La5YN4 [C2/m, #12] by r²SCAN => ħω_p 2.20 eV, Fermi-surface rms average of v_F 3.06 ×10⁵ m/s, ρ·λ 33.7 ×10⁻¹⁶ Ω m², lowest Drude plasma frequency 1.90 eV, maximum Drude plasma frequency 2.59 eV, best-axis ρλ 25.0 ×10⁻¹⁶ Ω m²
NbW2Ir3 [P4/mmm, #123] by r²SCAN => ħω_p 7.13 eV, Fermi-surface rms average of v_F 7.52 ×10⁵ m/s, ρ·λ 7.57 ×10⁻¹⁶ Ω m², lowest Drude plasma frequency 5.53 eV, maximum Drude plasma frequency 7.80 eV, best-axis ρλ 6.18 ×10⁻¹⁶ Ω m²
MgPd2Au [P4/mmm] by r²SCAN => ħω_p 5.97 eV, Fermi-surface rms average of v_F 7.04 ×10⁵ m/s, ρ·λ 11.2 ×10⁻¹⁶ Ω m², lowest Drude plasma frequency 5.68 eV, maximum Drude plasma frequency 6.52 eV, best-axis ρλ 10.0 ×10⁻¹⁶ Ω m²
Sr2Au4In3 [Cmce, #64] by r²SCAN => ħω_p 3.79 eV, Fermi-surface rms average of v_F 6.01 ×10⁵ m/s, ρ·λ 21.9 ×10⁻¹⁶ Ω m², lowest Drude plasma frequency 3.58 eV, maximum Drude plasma frequency 4.08 eV, best-axis ρλ 19.0 ×10⁻¹⁶ Ω m²